Calculated properties

- CdZnTi2O6 (R3), wavelength: 1550: crystal optics for second-harmonic generation (r2SCAN's bands, shifted to HSE06's gap) spatial walk-off in the optimum phase-matching direction for SHG of 1550 nm light 3.4 degrees, birefringence at a wavelength of 1550 nm 0.138, shortest wavelength generated by phase-matched frequency doubling 383 nm